## TiSnS$_{3}$Se (space group P3m1), point defect $\mathrm{O_{i}}^{×}$, 36-atom cell
r²SCAN+D3(BJ) results
displacement d$_{max}$ of the most displaced host atom: 0.682 Å

## Mn3Pt (space group Pm-3m), (111) surface, 6.2 Å film
PBEsol results
remark: doubtful
average nearest-neighbour interatomic distance: 2.498 Å
extent of the slab's atomic coordinates along the surface normal: 4.183 Å
separation of the closest pair of atoms: 2.462 Å

## ordered Ta$_{0.5}$Nb$_{0.5}$N (space group Imm2), (100) facet, 4.3 Å film
HSE06 results
theoretical band gap E$_{g}$: 0.00 eV

## ordered Cd$_{0.6}$Hg$_{0.4}$Te (space group Cm), point defect $\mathrm{Vac_{Te}}^{×}$ (next to 3 Cd and 1 Hg), 30-atom cell, from the pure elements
MS-B86bl results
remark: doubtful: it includes the strain energy of another functional's geometry
defect formation energy: 1.72 eV

## Ta$_{3}$V$_{2}$C$_{5}$ (space group I4/mmm), (110) facet, 8.7 Å film
HSE06 results
near-Fermi-level density of states (DOS, window half-width ≈ 0.2 eV): 0.410 states/eV per atom

## mullite-type Bi$_{2}$Al$_{4}$O$_{9}$, point defect $\mathrm{Cd_{Al}}$ (6-fold site), 1 in 8
HLE16 results
largest local magnetic moment (spin contribution): 0.194 Bohr magnetons

## WIr2In (space group P4/mmm)
OFR2 results
remark: doubtful: it includes the strain energy of another functional's geometry
enthalpy of formation: -0.23 eV per atom

## Mo$_{6}$IrPt (space group Pm-3), point defect $\mathrm{Ir_{Pt}}^{×}$, 32-atom cell, from the pure elements
PBEsol results
defect formation energy: 0.02 eV